{"formula": "NaAuO₂", "sg": "#12", "case": "temperature: 300", "xc": "Boltzmann equation in PET-MAD, on a structure that the potential relaxed and DFT didn't", "coherence fraction κC/κL at room temperature (MLIP, BTE) [%]": 1.20, "τ_4ph⁻¹/τ_tot⁻¹ for heat-carrying phonons at room temperature (machine-learned potential, Boltzmann equation) [%]": 10.9, "phonon mean free path at which the normalized cumulative κL reaches 0.5 (BTE with an MLFF, T = 300 K) [nm]": 35.1, "lattice thermal conductivity along the a axis at room temperature from the Boltzmann transport equation with a machine learning interatomic potential [W/m·K]": 3.17, "MLIP-BTE κl ∥ b at room temperature [W/m·K]": 37.76, "κL along c at room temperature (MLIP-BTE) [W/m·K]": 5.11}
{"formula": "Ba₆Hf₅TiO₁₈", "sg": "#12", "xc": "r2SCAN meta-GGA", "shear modulus [GPa]": 110, "elastic modulus (E) [GPa]": 272}
{"formula": "Cs2KTlF6", "sg": "Fm-3m", "case": "(111) surface", "xc": "r2SCAN+rVV10", "surface energy γ [J m-2]": 0.42}
{"formula": "LiGa₂Al", "sg": "#123", "xc": "r2SCAN meta-GGA", "E_f [eV/atom]": -0.15}
{"formula": "SiB₂S₃", "sg": "#204", "xc": "HSE06 hybrid DFT", "theoretical Eg (direct) [eV]": 0.63, "ρ_calc [g/cm^3]": 1.88, "energy above the convex hull of competing phases [meV/atom]": 44}
{"formula": "WOCl₂", "sg": "#12", "xc": "HSE06+D3", "E_f [eV/atom]": -1.28, "experiment": "WOCl2 (phase not stated): formation enthalpy = -648 kJ/mol (298 K)"}
{"formula": "RbKBaYSe₃I", "sg": "#11", "xc": "Meep, on r2SCAN with the gap of HSE06", "transmission of the wire grid at 193 nm [%]": 28}
{"formula": "Hg₂Zn₃Se₅", "sg": "#44", "xc": "HSE06 hybrid DFT", "theoretical band-gap energy [eV]": 1.16}